Computed values

DFT-PBEsol gives a Ge(Sb) center in MgAgSb (#120) (1/8 substitution) a DOS near EF (about ±0.4 eV) of 0.204 states/eV per atom. SCAN+rVV10 gives ScFe2Al4 (#139) a DOS near EF (about ±0.4 eV) of 0.533 states/eV per atom, a spin polarisation in the vicinity of the Fermi level of -9.98 % and a maximum local spin moment of 2.226 μB. r2SCAN+SOC gives Sc4CuTe (#11) a DOS near EF (about ±0.4 eV) of 0.953 states/eV per atom. r2SCAN+SOC predicts that a V(Y)[0] center in YRh4Si2 (#136) (supercell of 28 atoms) has a DOS near EF (about ±0.4 eV) of 0.689 states/eV per atom.